Computed values

Within DFT (r2SCAN), trigonal MgZr2Pd3 (P-3m1) is found to have a wavelength at the reflectance minimum of 400 nm and a minimum reflectance of the dip of 33 %.
Within DFT (r2SCAN), orthorhombic CaGa2Al4 (Cmmm) is found to have a wavelength at the reflectance minimum of 590 nm and a minimum reflectance of the dip of 64 %.
Within DFT (r2SCAN), Ba2GeSi3 (Fmmm) is found to have a wavelength at the reflectance minimum of 390 nm and a minimum reflectance of the dip of 36 %.
Within DFT (r2SCAN), tetragonal ScZr3Sb2 (I4mm) is found to have a wavelength at the reflectance minimum of 430 nm and a minimum reflectance of the dip of 38 %.
orthorhombic YSc2O4 (Cmcm) was studied in DFT (r2SCAN), where its wavelength at the reflectance minimum equals 460 nm and its minimum reflectance of the dip equals 4 %.
cubic Sc3AgO (Pm-3m) was studied in DFT (r2SCAN), where its wavelength at the reflectance minimum equals 420 nm and its minimum reflectance of the dip equals 32 %.
tetragonal URu2Zn (P4/mmm) was studied in DFT (r2SCAN), where its wavelength at the reflectance minimum equals 460 nm and its minimum reflectance of the dip equals 51 %.
orthorhombic Tl2Cu2GeTe4 (Fmm2) was studied in r2SCAN+rVV10, where its wavelength at the reflectance minimum equals 500 nm and its minimum reflectance of the dip equals 39 %.